Simulation summary

transition state of the gas-phase abstraction Al(CH3CH(CH3)O)(CH3)2 + Br → Al(CH3CH(CH3)O)(CH2)(CH3) + HBr, doublet path by ωB97X-D3(BJ) → magnitude of the imaginary frequency 158 cm-1, Al-Br distance (additional bond between the two reactants) 2.95 Å, Al-Br Mayer bond order (additional bond between the two reactants) 0.22, total Hirshfeld charge on the first reactant's atoms -0.02 e, net spin population on the first reactant's atoms 0.93
adsorbate-free Ta (110) facet, surface Ta atom (bonded to 10 Ta, and to F of the adsorbate; 0.1 Å above the adsorbate-free surface's top heavy atom; one of 6 alike) beside reacted WF6 (split into F4W (on Ta) and 2 × F (on Ta)), coverage 0.81 per nm² by RPBE ΔSCF on r2SCAN+rVV10 geometries (remark: its lab check passed, but had no case like this; other products may be lower) → core-level Ta 4f7/2 binding energy (from the Fermi level, calibrated to one measured line) 22.16 eV, core-level Ta 4f7/2 binding-energy shift (relative to the substrate's own line) 0.60 eV
aqueous H2O2 + Mo(O)2(OH)(NHMo(O)2(OH)) reaction that gives Mo(O)2(OH)(NH2) + Mo(O)2(OH)(OOH), undissociated molecules at 1 mol/L in pure water, no explicit solvent by ωB97M-V/SMD//B3LYP-D4 (remark: checked against only a few measurements) → Gibbs energy of reaction at 25 °C -50.3 kJ/mol, electronic energy of reaction -52.7 kJ/mol
interstitial hydrogen near the SiO2-on-Si0.5Ge0.5(001) interface, Si0.5Ge0.5 strained to Si, 4.0 Å into the Si0.5Ge0.5 from interface 2, bonded to 2 Si at charge +1, bonded to 1 Si at charge -1 by HISS (remark: one site in one model; a metastable level in HSE06; its depth differs with its charge; the same calculation in HSE06 missed its lab check) → transition level above valence band of Si0.5Ge0.5 (+1/0) 0.80 eV
gas-phase dissociation Mo(acac)3⁻ → Mo(acac)2 + acac⁻, acac: acetylacetonato by ωB97M-V//ωB97X-D3(BJ) (remark: not checked against measurements; spin-contaminated) → dissociation energy at 0 K 1.76 eV
sapphire (aluminum(III) oxide), Sn at the Al position, net spin 1 μB at charge 0 and 0 μB at charge -1 by HISS (remark: one charge is never the lowest (negative U); this method missed its lab check) → transition level above valence band (0/-1) 6.47 eV, transition level below conduction band (0/-1) 2.98 eV
adsorbate-free Mo (110) facet, surface Mo atom (bonded to 10 Mo, and to O of the adsorbate; 0.1 Å above the adsorbate-free surface's top heavy atom; one of 2 alike) beside intact adsorbed (3-aminopropyl)triethoxysilane, coverage 0.65 per nm² by PBEsol ΔSCF on r2SCAN+rVV10 geometries (remark: its lab check passed, but had no case like this) → core-level Mo 3d5/2 binding energy (from the Fermi level, calibrated to one measured line) 227.84 eV, core-level Mo 3d5/2 binding-energy shift (relative to the substrate's own line) -0.05 eV
first transition state in the aqueous oxidation of the Si-H bond of Si(OH)-H on an edge of a ten-atom cage cut from silicon and capped with H, as on a (100) face (a cluster model of silicon) by H2O2 with NH3, 3 further explicit waters, etchant at 1 mol/L, its parts already together, multistep oxidation; at this point: Si-O forms and H transfer by ωB97M-V/SMD//B3LYP-D4 → Si-H Wiberg bond order (bond to the leaving group) 0.92, intrinsic atomic orbital charge on the central Si 0.72 e, intrinsic atomic orbital charge on the leaving H -0.13 e, Si-O Wiberg bond order (forming bond) 0.16
bare GaN(10-10), surface Ga atom (bonded to 3 N, and to Cl of the adsorbate; 0.1 Å below the adsorbate-free surface's top heavy atom; one of 2 alike) beside intact adsorbed TiCl4, coverage 1.01 per nm² by r2SCAN ΔSCF on r2SCAN+rVV10 geometries (remark: its lab check passed, but had no case like this; partly dissociated, with a bond stretched by over 18%; its calibration, in a metal, may not carry over) → core-level Ga 2p3/2 binding energy (from the vacuum level of the adsorbate-free surface, calibrated to one measured line) 1122.53 eV
amorphous In-Ga-Zn oxide (In:Ga:Zn = 1:3:6), O atom (bonded to 2 Ga and 1 Zn; 3.13 Å from the defect) at an O vacancy holding one H (charge -1; as H on metal; the missing O was bonded to 2 Ga and 2 Zn; nearest metals Zn at 1.8 Å, Zn at 2.2 Å, Ga at 2.7 Å, Ga at 3.1 Å and Ga at 3.4 Å) by r²SCAN (remark: such values missed their lab check; a learned potential made the glass; it may ionize in a larger cell; metals trap two of the electrons, and in HSE06 such forms are almost never as stable as charge +1) → quadrupole coupling C_Q of ¹⁷O 5.00 MHz, field-gradient asymmetry η 0.51
germanium-I, B-vacancy complex, net spin 1 μB at charge -2 and 0 μB at charge -3 by HISS (remark: the pair isn't bound at some charges; from an extrapolated curve; such barriers missed their lab check, and real ones can be far lower) → classical capture barrier from the configuration-coordinate curves (hole capture at charge -3) 2.23 eV
polar Pca2₁ Hf0.5Zr0.5O2 with anion-site C at 1.56% and charge-compensating O vacancies at 1.56% of the O sites, stress-free, one quasi-random Hf16Zr16CO62 cell, single domain, axis 1 the long one and 3 along the polarization as counted from fluorite by r²SCAN (remark: not checked against measurements) → piezoelectric constant d33 -0.8 pm/V, piezoelectric constant d31 -3.5 pm/V, piezoelectric constant d32 -1.9 pm/V, piezoelectric constant d15 -2.8 pm/V, piezoelectric constant d24 9.4 pm/V, piezoelectric constant d33,f of a clamped film (along c) -2.41 pm/V
cubic boron nitride, complex of C at the B position and O at the N position, charge +1, spin 1/2, about C3v symmetry, nucleus: N with 1 C at 1.44 Å and 3 B at 1.58 to 1.60 Å, 1.44 Å from the atom with the most spin, mean of 3 alike by DD-PBE0 on HSE06 geometries → isotropic ¹⁴N hyperfine coupling a -5.23 MHz, axial ¹⁴N hyperfine coupling b (A∥ = a + 2b) 1.98 MHz, quadrupole coupling eQVzz/h of ¹⁴N 2.46 MHz, net spin on the atom (in its Voronoi cell) 0.018 electrons
zinc-blende CdTe [F-43m], Ir on Cd's site by r2SCAN+rVV10 with HSE06 band edges (remark: a charge may not be stable) → highest stable charge 2 e
amorphous In-Zn oxide (In:Zn = 2:1), O atom (bonded to 3 In and 1 Zn; 3.28 Å from the defect) at an O vacancy holding one H (charge +1; as H on metal; the missing O was bonded to 3 In and 1 Zn; nearest metals In at 2.3 Å, In at 2.4 Å, In at 2.4 Å, Zn at 2.7 Å and In at 2.9 Å) by HSE06 on r2SCAN geometries (remark: such values missed their lab check; a learned potential made the glass; the structure isn't a minimum in HSE06; includes a lasting rearrangement of the glass) → quadrupole coupling C_Q of ¹⁷O 2.43 MHz
β-Si3N4(0001) with 6.0 NH2 and 6.0 NH per nm², etch step (*N)2SnF2 + HF(g) + H2O(g) → (*N)SnF3···*NH + H2O(g) (HF adding across the Sn-N back bond, with H2O as the proton's relay; once the site has reacted with 1 HF; Sn in place of the reacting Si atom; the site also has a dative bond to *NH2), 1.50 nm² cell by HSE06-D3(BJ)//r2SCAN+rVV10 (remark: r2SCAN+rVV10 missed its lab check on barriers; a proton is already shared or passed in the adsorbed state) → activation barrier (from the adsorbed state) 0.78 eV
C on Si's site near the interface of nitrided SiO2 on the polar faces of 4H-SiC, 1.1 Å into the 4H-SiC from interface 2, the C face, (000-1), of 4H-SiC against nitrided SiO2, at a site bonded to 2 C + 2 N by r²SCAN (remark: one site in one model; its depth differs with its charge; the same calculation in HSE06 missed its lab check) → effective correlation energy U (charge -3) -0.01 eV
protonolysis reaction SiH2I2(g) + HBr(g) → SiHBrI2(g) + H2(g) by ωB97X-D3(BJ) → reaction entropy at 298 K and 1 bar -22.0 J/(mol K), zero-point contribution to the reaction enthalpy -7.8 kJ/mol
surface reaction AlH(CH3)2* → Al(CH3)2* + H* on aluminum-terminated RuAl(100) precovered with 11.2 CO/nm², 1.07 nm² cell by harmonic transition-state theory on optB88-vdW//rev-vdW-DF2 (remark: the same calculation in rev-vdW-DF2 missed its lab check on clean surfaces' barriers; the surface itself rearranges; the layer rearranges into a higher form than its reference, and a lower one may exist) → log10 of the reaction probability per collision from the gas (300 °C, if the layer doesn't block it) -20.0
a Ge dangling bond (backed by two Ge and one O) near the interface of HfO2 on Ge(001), 0.4 Å into the Ge from interface 2, the lower (001) face of Ge against HfO2, total charge 0, reaction: among the atoms of Ge-H + HF, a step that breaks Ge-H, O-Hf, Hf-O, O-H and Hf-F and forms Ge-F, Hf-O and H-H by RPBE (remark: one path at one site in one model; an end point may not be fully relaxed; may include a change elsewhere in the stack; the path dips below its start; not checked against measurements) → energy of the initial state relative to the neutral passivated site alone and HF in the gas -0.36 eV
an O vacancy with 2 N in place of 2 O beside it near the interface of Al2O3 on Al0.25Ga0.75N(0001), 0.8 Å into the amorphous Al2O3 from interface 1, the Ga face, (0001), of Al0.25Ga0.75N against Al2O3 by HSE06 (remark: one site in one model; the glass itself may hold the carrier; this method missed its lab check) → transition level above valence band of Al0.25Ga0.75N (+4/+3) 0.01 eV, transition level above valence band of Al0.25Ga0.75N (+3/+1) 0.53 eV
monoclinic HfO2 [P21/c], Sr on Hf's site next to Ta on Hf's site, in its lowest form at each charge by DD-r2SCAN (remark: the supercell may bias an open shell's anisotropy; not checked against measurements) → slope of the formation energy with tensile biaxial strain in the (001) plane (charge -2, Fermi level at the valence band top) -289 meV/%, slope of the formation energy with tensile strain under uniaxial stress along [100] (charge -2, Fermi level at the valence band top) -164 meV/%
Si-Si scission by HF2⁻(aq) (Si model cluster: Si(SiH3)(OH)2-SiH3), 1 further explicit water, etchant at 1 mol/L, associative path by ωB97M-V/C-PCM//B3LYP-D4 (remark: this method missed its lab check; with so few waters the separated reactants lie too high, so the etchant seems too reactive) → Gibbs energy of the reactant complex relative to the separated reactants (25 °C) 5.1 kJ/mol, Gibbs energy of the first intermediate relative to the separated reactants (adduct, 25 °C) 22.4 kJ/mol, Gibbs energy of the second transition state relative to the separated reactants (Si-Si breaks, 25 °C) 47.8 kJ/mol, Gibbs energy of the second intermediate relative to the separated reactants (with the bond broken and a new group on the center, 25 °C) 29.5 kJ/mol, Gibbs energy of the third transition state relative to the separated reactants (2 H transfers, 25 °C) 29.2 kJ/mol, Gibbs energy of the product complex relative to the separated reactants (25 °C) -108.1 kJ/mol
amorphous oxide of In and Ga in the atomic ratio 1:1, In atom (with a share of the trapped electrons; neighbours O at 2.10, 2.13, 2.15 and 2.18 Å; nearest metal In at 2.93 Å; 1.54 Å from the defect) at an O vacancy with one H 3.7 Å away (charge -1; as H on metal; the missing O was bonded to 1 In and 2 Ga; the metals nearest to the vacant site are In at 1.5 Å, In at 2.0 Å, In at 2.4 Å, In at 3.3 Å and Ga at 3.3 Å) by r²SCAN (remark: a learned potential made the glass; it may ionize in a larger cell; metals trap two of the electrons, and in HSE06 such forms are almost never as stable as charge +1) → gain of s electrons in the atom's sphere (relative to the same atom without the defect) 0.05